DFT results

formula & space group & system & theory & remark & result \\
\hline
InGa3S4 & #160 & 8 GPa & rev-vdW-DF2 & - & effective mass of electrons 0.42 m_e \\
NaAc2RuSe6 & Fm-3m & - & HSE06 hybrid DFT & not the ground state; doubtful & mean density of states in a window of roughly ±0.2 eV centred on EF 0.347 states/eV per atom; electron spin polarization in an energy window around EF -88.22 % \\